crystal & functional & remark & result \\
\hline
an O vacancy holding one H in amorphous InGaZnO4 of low density (5.53 g/cm³) & HISS & a learned potential made the glass; not checked against measurements & standard deviation over sites of the reaction energy per H of filling the vacancy from H2 gas (charge 0 when empty and +1 when filled, Fermi level at the conduction band minimum) 0.45 eV; standard deviation over sites of the reaction energy per H of filling the vacancy from H2 gas (charge +2 when empty and +1 when filled, Fermi level at the conduction band minimum) 0.47 eV \\
V_O+2H complex in a-InZnO (In:Zn = 1:2) & HSE06 (relaxed in HSE06) & a learned potential made the glass; not checked against measurements & standard deviation over sites of the reaction energy per H of filling the vacancy from H2 gas (charge 0 when empty and 0 when filled, Fermi level at the conduction band minimum) 0.06 eV; standard deviation over sites of the reaction energy per H of filling the vacancy from H2 gas (charge +2 when empty and 0 when filled, Fermi level at the conduction band minimum) 0.59 eV \\
an O vacancy holding one H in amorphous In2O3 & HSE06 & a learned potential made the glass; not checked against measurements & standard deviation over sites of the reaction energy per H of filling the vacancy from H2 gas (charge 0 when empty and +1 when filled, Fermi level at the conduction band minimum) 0.32 eV; standard deviation over sites of the reaction energy per H of filling the vacancy from H2 gas (charge +2 when empty and +1 when filled, Fermi level at the conduction band minimum) 0.35 eV \\
O vacancy filled by one H in amorphous In-Ga-Zn oxide, In:Ga:Zn atomic ratio 3:1:2 & DD-PBE0 & a learned potential made the glass; not checked against measurements & standard deviation over sites of the reaction energy per H of filling the vacancy from H2 gas (charge 0 when empty and +1 when filled, Fermi level at the conduction band minimum) 0.48 eV; standard deviation over sites of the reaction energy per H of filling the vacancy from H2 gas (charge +2 when empty and +1 when filled, Fermi level at the conduction band minimum) 0.48 eV \\
O vacancy filled by one H in amorphous In-Ga-Zn oxide, In:Ga:Zn atomic ratio 1:3:2 & r2SCAN & a learned potential made the glass; not checked against measurements & standard deviation over sites of the reaction energy per H of filling the vacancy from H2 gas (charge 0 when empty and +1 when filled, Fermi level at the conduction band minimum) 0.47 eV; standard deviation over sites of the reaction energy per H of filling the vacancy from H2 gas (charge +2 when empty and +1 when filled, Fermi level at the conduction band minimum) 0.58 eV \\
O vacancy filled by one H in amorphous In-Ga-Zn oxide, In:Ga:Zn atomic ratio 2:1:1 & DD-PBE0 & a learned potential made the glass; not checked against measurements & standard deviation over sites of the reaction energy per H of filling the vacancy from H2 gas (charge 0 when empty and +1 when filled, Fermi level at the conduction band minimum) 0.34 eV; standard deviation over sites of the reaction energy per H of filling the vacancy from H2 gas (charge +2 when empty and +1 when filled, Fermi level at the conduction band minimum) 0.39 eV \\
an O vacancy holding two H in amorphous In-Ga oxide (In:Ga = 1:1) & r2SCAN & a learned potential made the glass; not checked against measurements & standard deviation over sites of the reaction energy per H of filling the vacancy from H2 gas (charge 0 when empty and 0 when filled, Fermi level at the conduction band minimum) 0.19 eV; standard deviation over sites of the reaction energy per H of filling the vacancy from H2 gas (charge +2 when empty and 0 when filled, Fermi level at the conduction band minimum) 0.40 eV \\
an O vacancy holding one H in amorphous Ga-Zn oxide (Ga:Zn = 1:5) & r2SCAN & a learned potential made the glass; not checked against measurements & standard deviation over sites of the reaction energy per H of filling the vacancy from H2 gas (charge 0 when empty and +1 when filled, Fermi level at the conduction band minimum) 0.27 eV; standard deviation over sites of the reaction energy per H of filling the vacancy from H2 gas (charge +2 when empty and +1 when filled, Fermi level at the conduction band minimum) 0.49 eV \\